| Crystal | Space group | Case | Functional | Result |
|---|---|---|---|---|
| TlSn2Cl6 | C2/m | - | r2SCAN+rVV10 | volume 30.9 Å³/atom |
| trigonal ZrUBaS6 | P-31c, trigonal | - | r2SCAN+rVV10 | magnitude of the S quadrupole coupling constant 2.64 MHz; maximum sulfur nuclear quadrupole resonance (NQR) frequency 1.40 MHz |
| orthorhombic La3Sb2Te | Immm, orthorhombic | 121Sb Mössbauer parameters | r2SCAN+rVV10 | Sb IS vs. InSb 1.14 mm/s; electric quadrupole interaction parameter eQV_zz for antimony -0.50 mm/s; principal component of the electric field gradient at the antimony site 1.14 ×10²¹ V/m²; EFG asymmetry parameter η at the Sb site 0.84 |
| tetragonal Ce3PN5 | I4/mcm, tetragonal | - | r2SCAN | electron eff. mass (ab plane) 6.4 m0; conduction-band effective mass along c 21 m0 |
| monoclinic Pt7Ta | C2/m, monoclinic | - | r2SCAN | elastic constant C44 125 GPa; elastic constant C55 76.2 GPa; elastic constant C66 134 GPa; elastic constant C15 -7.1 GPa; elastic constant C25 -0.9 GPa; elastic constant C35 19.1 GPa |
| monoclinic Hf3ScY2N6 | C2/m, monoclinic | - | r2SCAN | real part of the relative permittivity at 633 nm -5.2; optical dielectric constant (imaginary part, 633 nm) 1.0 |
| tetragonal Sn2Zn2La | I4/mmm, tetragonal | - | r2SCAN | electronic DOS at the Fermi energy 0.24 per eV per atom |
| ZrZn2 | P6/mmm | - | r2SCAN | electronic DOS at the Fermi energy 0.69 per eV per atom |